Simulation summary

r2SCAN molecular dynamics predicts that one impact of a neutral 50 eV Ar atom on pristine Si0.5Ge0.5(100) in the p(2×2) asymmetric-dimer configuration (impinging along the normal, 0.1 Å off the middle of the widest gap between top atoms, lateral distances 0.51 Å to Ge sitting 2.9 Å below the top and 1.52 Å to Ge sitting 4.3 Å below the top, 0 K slab, depths referenced to the host's top atom (positive below, negative above)) (remark: one trajectory, not a mean) has a kinetic energy carried by the projectile 0.8 fs into the trajectory of 50.03 eV, a kinetic energy carried by the projectile 5 fs into the trajectory of 49.99 eV, a kinetic energy carried by the projectile 9.2 fs into the trajectory of 49.70 eV, a kinetic energy carried by the projectile 13.4 fs into the trajectory of 48.62 eV, a kinetic energy carried by the projectile 17.7 fs into the trajectory of 45.38 eV and a kinetic energy carried by the projectile 22.2 fs into the trajectory of 38.01 eV.

r2SCAN molecular dynamics gives one impact of a neutral 25 eV Ar atom on Si(100)-(2×1) with one OH and one H on each dimer, all OH on the same side of the dimer row (along the normal, aimed 0.1 Å from the highest Si atom, closest distance of the line 0.97 Å to H 2.0 Å above the top and 0.73 Å to O 1.5 Å above the top, with the slab at 0 K, depths taken from the host's highest atom, positive beneath, negative above) (remark: the total energy wasn't well conserved; one trajectory, not a mean) a kinetic energy carried by the projectile 1.2 fs into the trajectory of 25.01 eV, a kinetic energy carried by the projectile 7.1 fs into the trajectory of 24.88 eV, a kinetic energy carried by the projectile 13 fs into the trajectory of 23.44 eV, a kinetic energy carried by the projectile 20.3 fs into the trajectory of 15.26 eV, a kinetic energy carried by the projectile 21.4 fs into the trajectory of 13.80 eV and a kinetic energy carried by the projectile 29.2 fs into the trajectory of 8.50 eV.